First-principles data

formula  case  method  remark  mean bond distance of the stretching bonds [angstrom]
α-cristobalite SiO2(101) with 4.9 single silanols per nm²  band of the N-N stretch of NH bonded to Hf and N (mixed with the symmetric N-C stretch of CH3 bonded to N; rock of CH3 bonded to N; one mode per cell) at the reacting site after the step O-HfCl3* + Me2NNH2 → O-HfCl2(NHNMe2)* + HCl (earlier: HfCl4 binds at O-H and loses Cl as HCl), 1.6 nm² cell  DFT (PBEsol)  the product may have lower forms  1.411